{"compound": "Al2AsSb", "space_group": "R3m", "method": "PET-MAD-S 1.6 (machine-learned potential)", "formation enthalpy [eV atom⁻¹]": -0.40}